Simulation summary

| compound | symmetry | system | method | remark | result |
|---|---|---|---|---|---|
| C | Fd-3m | Se(C) center, charge-neutral | DFT-r2SCAN | - | on-site force constant of Se along the softest direction 29.5 eV/Å²; on-site IFC of Se (intermediate axis) 45.5 eV/Å²; on-site spring constant k_max of selenium in the direction of greatest stiffness 45.5 eV/Å² |
| wurtzite ZnO | P63mc | Se on O's site, neutral | DFT-HSE06 | - | on-site force constant of Se along the softest direction 13.2 eV/Å²; on-site IFC of Se (intermediate axis) 13.5 eV/Å²; on-site spring constant k_max of selenium in the direction of greatest stiffness 13.5 eV/Å² |
| beta-SiC | - | Se(C) center, net charge: +1, unpaired electrons: 1 | DFT-r2SCAN | sensitive to a small gap between the defect's levels | diagonal element of the isotropic on-site force-constant matrix of Se 21.5 eV/Å² |
| wurtzite GaN | P63mc | Se(N) center, in the q = +1 charge state | DFT-r2SCAN | - | on-site force constant of Se along the softest direction 17.6 eV/Å²; on-site IFC of Se (intermediate axis) 17.6 eV/Å²; on-site spring constant k_max of selenium in the direction of greatest stiffness 18.1 eV/Å² |
| zinc-blende AlAs | F-43m | Se on As's site, charge +1 | DFT-r2SCAN | - | diagonal element of the isotropic on-site force-constant matrix of Se 7.5 eV/Å² |
| Si-I | - | Se(Si) center, in the q = +2 charge state | DFT-r2SCAN | - | diagonal element of the isotropic on-site force-constant matrix of Se 7.8 eV/Å² |